With DFT-r2SCAN, we obtain for Zr2Hf3Mg2 (Cmmm, No. 65) a mean Bader charge (Mg) of 0.32 e, a mean Bader charge (Hf) of 0.01 e and a mean Bader charge (Zr) of -0.34 e.

With r2SCAN+rVV10, we obtain for AuHg2CsCl8 (P-1, No. 2) a mean Bader charge (Cs) of 0.89 e, a mean Bader charge (Hg) of 0.87 e, a mean Bader charge (Au) of 0.87 e and a mean Bader charge (Cl) of -0.44 e.

With r2SCAN+U, we obtain for Mn2O3F (Cmcm, No. 63) a mean Bader charge (Mn) of 1.99 e, a mean Bader charge (O) of -1.08 e and a mean Bader charge (F) of -0.75 e.

Calculations on Pd5AgBi (P4/mmm) with DFT-r2SCAN yield a mean Bader charge (Pd) of -0.16 e, a mean Bader charge (Ag) of 0.16 e and a mean Bader charge (Bi) of 0.64 e.

With DFT-r2SCAN, we obtain for Ru5NbZr2B2 (P4/mbm, No. 127) a mean Bader charge (Zr) of 1.71 e, a mean Bader charge (Nb) of 1.20 e, a mean Bader charge (Ru) of -0.78 e and a mean Bader charge (B) of -0.36 e.

With r2SCAN+U, we obtain for Ru2CuO6 (C2, No. 5) a mean Bader charge (Cu) of 1.31 e, a mean Bader charge (Ru) of 2.11 e and a mean Bader charge (O) of -0.92 e.

With DFT-r2SCAN, we obtain for Al8YLa3 (R3m, No. 160) a mean Bader charge (La) of 1.07 e, a mean Bader charge (Y) of 1.43 e and a mean Bader charge (Al) of -0.58 e.

Calculations on NbTlLi2S4 (I-42m, No. 121) with DFT-r2SCAN yield a mean Bader charge (Li) of 0.90 e, a mean Bader charge (Tl) of 0.66 e, a mean Bader charge (Nb) of 1.97 e and a mean Bader charge (S) of -1.11 e.